DFT results

formula  space group  case  lab value  functional  calculated energy band gap [eV]
kesterite CZSiS  -  cell parameters taken from Cu2ZnGeS4  unstrained Cu2ZnSiS4 (phase not stated): optical gap 3.25 eV (300 K, unpolarized, absorption)  r²SCAN  1.86
elemental iron  Fm$\bar{3}$m  uniaxial strain ε = +1.5% along [111]  unstrained Fe (Im-3m): band gap 0 eV (a metal, no gap)  WC  0.00